Computed values

Compound & Case & Method & Remark & ΔE‡ for the hop into a neighboring Ru vacancy [eV] \\
\hline
La on Ru's site in amorphous Ru50Zr50 & mean over sites & RPBE on r2SCAN geometries & not checked against measurements; a learned potential made the glass; some hops end in hardly any well; only 1 site gave a value; sites were chosen for an easy hop of the host's atom & 0.39 \\
B at an Ru site in a-Ru70Ta30 & mean over sites & PBEsol on r2SCAN geometries & not checked against measurements; a learned potential made the glass; sites were chosen for an easy hop of the host's atom & 0.60 \\
Ga at an Ru site in a-Ru50Zr50 & mean over sites & RPBE on r2SCAN geometries & not checked against measurements; a learned potential made the glass; sites were chosen for an easy hop of the host's atom & 1.04 \\
Ga on Ru's site in amorphous Ru80P20 & mean over sites & RPBE on r2SCAN geometries & not checked against measurements; a learned potential made the glass; some hops end in hardly any well; sites were chosen for an easy hop of the host's atom & 0.34 \\